Calculated properties

Within HSE06, AcHO (F-43m) is found to have a calculated least direct gap of 5.04 eV.
Within r2SCAN+rVV10, Al2CuNaTe4 (C2/m) is found to have a bulk modulus of 26 GPa.